DFT (r2SCAN) predicts that a dilute Cu solute in TiW7 (space group P4/mmm) (remark: it replaces W) has a dissolution energy at saturation of 1.76 eV and a volume change of -2.2 Å³ per solute atom. DFT (r2SCAN) predicts that the dilute limit of Te doping in fluorite-type PtSn2 (remark: it replaces Sn) has a dissolution energy at saturation of 1.39 eV and a volume change of 5.2 Å³ per solute atom. DFT (r2SCAN) gives the dilute limit of Rh doping in orthorhombic Sr2Cu2O5 (space group Pbam) (remark: it replaces Cu) a dissolution energy at saturation of 0.25 eV, a volume change of 7.9 Å³ per solute atom and a solute magnetic moment of 1.0 Bohr magnetons. DFT (r2SCAN) gives the dilute limit of Se doping in hexagonal ScMnGe (space group P-62m) (remark: it replaces Ge) a dissolution energy at saturation of 1.19 eV and a volume change of -0.8 Å³ per solute atom. DFT (r2SCAN) gives a dilute O solute on N's site in Ti7SiN8 (space group Fm-3m) a dissolution energy at saturation of 0.76 eV and a volume change of 0.9 Å³ per solute atom. DFT (r2SCAN) predicts that the dilute limit of Bi doping in orthorhombic Y3Pd2Si3 (space group Cmcm) (remark: it replaces Si) has a dissolution energy at saturation of 0.81 eV and a volume change of 12.4 Å³ per solute atom. DFT (r2SCAN) gives the dilute limit of Si doping in cementite-type Cr3C (remark: it replaces Cr) a dissolution energy at saturation of 0.83 eV and a volume change of -0.3 Å³ per solute atom. DFT (r2SCAN) predicts that dilute O_B in tetragonal Sc2Rh5ZnB2 (space group P4/mbm) has a dissolution energy at saturation of 4.48 eV and a volume change of 4.1 Å³ per solute atom.